## VW4Mo4 [Fmmm, orthorhombic], (100) facet
r2SCAN results
surface energy: 3.28 J/m2

## PdF2-type NiF2, (211) facet
r2SCAN results
surface energy: 0.95 J/m2

## RbNi2CoO6 [C2/m, monoclinic], (001) facet, treated as non-magnetic
r2SCAN+U results
remark: may be polar
surface energy: 1.05 J/m2

## Pd3Ag2Au3 [I-4m2, tetragonal], (112) facet
r2SCAN results
surface energy: 1.31 J/m2